Simulation summary

hybrid DFT (HSE06) run on hafnon (HfSiO4), Si_{Hf}–Y_{Hf}, charge -2, spin 1/2, about C1 symmetry, nucleus: O with 2 Si at 1.65 to 1.70 Å and 1 Y at 2.39 Å, 1.7 Å from the atom with the most spin finished: principal component of A(¹⁷O) with the smallest absolute value = -56.8 MHz, intermediate-magnitude principal value of the ¹⁷O hyperfine tensor = -57.4 MHz, largest-magnitude principal value of the ¹⁷O hyperfine tensor = -78.7 MHz, core-polarization contribution to the ¹⁷O isotropic hyperfine coupling constant = 4.50 MHz
hybrid DFT (HSE06) run on α-Al2O3 in R-3c, F on O's site next to Ge on Al's site, charge +1, spin 1/2, about C1 symmetry, nucleus: O with 1 Ge at 1.88 Å and 3 Al at 1.89 to 2.05 Å, 1.88 Å from the atom with the most spin (remark: this charge is never the stable one) finished: principal component of A(¹⁷O) with the smallest absolute value = -5.04 MHz, intermediate-magnitude principal value of the ¹⁷O hyperfine tensor = -5.12 MHz, largest-magnitude principal value of the ¹⁷O hyperfine tensor = -15.3 MHz, core-polarization contribution to the ¹⁷O isotropic hyperfine coupling constant = 2.23 MHz
hybrid DFT (HSE06) run on β-Ga2O3 in C2/m, Cd on Ga's site, charge +1, spin 1, on the Ga site with 6 O at a mean 2.00 Å, about Cs symmetry, nucleus: O with 3 Ga at 1.88 to 2.04 Å and 1 Cd at 2.20 Å, 2.78 Å from the atom with the most spin, mean of 2 alike finished: principal component of A(¹⁷O) with the smallest absolute value = 0.03 MHz, intermediate-magnitude principal value of the ¹⁷O hyperfine tensor = -0.25 MHz, largest-magnitude principal value of the ¹⁷O hyperfine tensor = -27.6 MHz, core-polarization contribution to the ¹⁷O isotropic hyperfine coupling constant = 7.82 MHz
hybrid DFT (HSE06) run on monoclinic HfO2 in P21/c, F on O's site next to Ti on Hf's site, charge -1, spin 1, on the O site with 3 Hf at a mean 2.08 Å, about C1 symmetry, nucleus: O with 3 Hf at 2.10 to 2.19 Å and 1 Ti at 2.23 Å, 2.23 Å from the atom with the most spin finished: principal component of A(¹⁷O) with the smallest absolute value = -0.12 MHz, intermediate-magnitude principal value of the ¹⁷O hyperfine tensor = 2.17 MHz, largest-magnitude principal value of the ¹⁷O hyperfine tensor = 3.38 MHz, core-polarization contribution to the ¹⁷O isotropic hyperfine coupling constant = 0.57 MHz
hybrid DFT (HSE06) run on hafnium zirconium oxide HfZrO4 in Pc, La_{Hf}–Si_{Hf}, polar orthorhombic phase, Hf and Zr in alternate (001) planes, charge 0, spin 1/2, about C1 symmetry, nucleus: O with 1 Si at 1.69 Å, 1 Zr at 2.26 Å and 1 La at 2.61 Å, 2.09 Å from the atom with the most spin (remark: a lower, rearranged state exists) finished: principal component of A(¹⁷O) with the smallest absolute value = -33.4 MHz, intermediate-magnitude principal value of the ¹⁷O hyperfine tensor = -33.6 MHz, largest-magnitude principal value of the ¹⁷O hyperfine tensor = -187 MHz, core-polarization contribution to the ¹⁷O isotropic hyperfine coupling constant = 43.0 MHz
hybrid DFT (HSE06) run on m-ZrO2, Ge_{Zr}–v_{O}, charge -1, spin 1/2, on the O site with 3 Zr at a mean 2.09 Å, about C1 symmetry, nucleus: O with 3 Zr at 2.07 to 2.13 Å, 2.69 Å from the atom with the most spin finished: principal component of A(¹⁷O) with the smallest absolute value = -23.2 MHz, intermediate-magnitude principal value of the ¹⁷O hyperfine tensor = -23.3 MHz, largest-magnitude principal value of the ¹⁷O hyperfine tensor = -33.5 MHz, core-polarization contribution to the ¹⁷O isotropic hyperfine coupling constant = 2.28 MHz
hybrid DFT (HSE06) run on indium gallium zinc oxide InGaZnO4 in P2/m, v_{O}–v_{O}, Ga and Zn ordered in rows, charge +1, spin 1/2, on the O site with 3 In and 1 Zn at a mean 2.12 Å and the O site with 3 In and 1 Zn at a mean 2.12 Å, about C2h symmetry, nucleus: O with 2 Ga at 1.90 to 1.91 Å and 1 Zn at 1.95 Å, 3.21 Å from the atom with the most spin, mean of 2 alike (remark: this charge is never the stable one) finished: principal component of A(¹⁷O) with the smallest absolute value = -20.6 MHz, intermediate-magnitude principal value of the ¹⁷O hyperfine tensor = -20.7 MHz, largest-magnitude principal value of the ¹⁷O hyperfine tensor = -29.5 MHz, core-polarization contribution to the ¹⁷O isotropic hyperfine coupling constant = 1.97 MHz
hybrid DFT (HSE06) run on rutile SnO2, point defect Hg_{Sn}, charge +1, spin 1/2, about C2h symmetry, nucleus: O with 1 Hg at 2.04 Å and 2 Sn at 2.11 Å, 3.01 Å from the atom with the most spin, mean of 2 alike finished: principal component of A(¹⁷O) with the smallest absolute value = -2.31 MHz, intermediate-magnitude principal value of the ¹⁷O hyperfine tensor = -2.80 MHz, largest-magnitude principal value of the ¹⁷O hyperfine tensor = -20.4 MHz, core-polarization contribution to the ¹⁷O isotropic hyperfine coupling constant = 4.67 MHz
hybrid DFT (HSE06) run on zircon-type ZrSiO4, N_{O}–v_{O}, charge +2, spin 1/2, about Cs symmetry, nucleus: O with 1 Si at 1.63 Å and 2 Zr at 2.10 to 2.37 Å, 2.94 Å from the atom with the most spin, mean of 2 alike finished: principal component of A(¹⁷O) with the smallest absolute value = -2.27 MHz, intermediate-magnitude principal value of the ¹⁷O hyperfine tensor = -2.34 MHz, largest-magnitude principal value of the ¹⁷O hyperfine tensor = -9.65 MHz, core-polarization contribution to the ¹⁷O isotropic hyperfine coupling constant = 1.80 MHz
hybrid DFT (HSE06) run on rocksalt MgO, Na_{Mg}–Ti_{Mg}, charge 0, spin 1/2, about Cs symmetry, nucleus: O with 5 Mg at 2.11 to 2.13 Å and 1 Ti at 2.12 Å, 2.12 Å from the atom with the most spin finished: principal component of A(¹⁷O) with the smallest absolute value = 4.08 MHz, intermediate-magnitude principal value of the ¹⁷O hyperfine tensor = 4.43 MHz, largest-magnitude principal value of the ¹⁷O hyperfine tensor = -5.56 MHz, core-polarization contribution to the ¹⁷O isotropic hyperfine coupling constant = 1.44 MHz
hybrid DFT (HSE06) run on wurtzite ZnO, Ag_{Zn}–Mg_{Zn}, charge 0, spin 1/2, about C1 symmetry, nucleus: O with 3 Zn at 1.94 Å and 1 Ag at 2.29 Å, 2.29 Å from the atom with the most spin finished: principal component of A(¹⁷O) with the smallest absolute value = -0.93 MHz, intermediate-magnitude principal value of the ¹⁷O hyperfine tensor = -0.98 MHz, largest-magnitude principal value of the ¹⁷O hyperfine tensor = -31.5 MHz, core-polarization contribution to the ¹⁷O isotropic hyperfine coupling constant = 8.45 MHz
hybrid DFT (HSE06) run on diamond (C), Mg_{C}–O_{C}, charge +1, spin 3/2, about Cs symmetry, nucleus: O with 2 C at 1.42 Å and 1 Mg at 1.72 Å, part of the defect, 2.09 Å from the atom with the most spin (remark: the ground state is unsure) finished: principal component of A(¹⁷O) with the smallest absolute value = -50.7 MHz, intermediate-magnitude principal value of the ¹⁷O hyperfine tensor = -51.1 MHz, largest-magnitude principal value of the ¹⁷O hyperfine tensor = -66.4 MHz, core-polarization contribution to the ¹⁷O isotropic hyperfine coupling constant = 3.37 MHz